DFT results

compound, theory, remark, log10 of the doping limit per cm³
"sodium-doped SnSe with a dopant concentration of 10^20 cm⁻³, grown at 610 °C and anion share 1", r²SCAN, "in holes, at the solubility limit", 20.56